1. InGaZnO4 (amorphous, low density, 5.24 g/cm³), Ga atom (bonded to 4 O; 3.62 Å from the defect) at interstitial H (charge -1; as a hydroxyl; nearest metals Zn at 2.7 Å, In at 2.7 Å, Ga at 3.0 Å, Ga at 3.1 Å and In at 3.2 Å): DFT (r2SCAN) (remark: not checked against measurements; a learned potential made the glass; metals trap two of the electrons, and in HSE06 such forms are almost never as stable as charge +1; includes a lasting rearrangement of the glass; without the cell's charged background, about 0.2 eV higher per unit of positive charge; with the core hole its sign may differ) initial-state gallium 1s core-electron binding energy minus its mean value in the film without defects 0.16 eV, initial-state ΔBE(Ga 1s) vs. the same atom without the defect -0.01 eV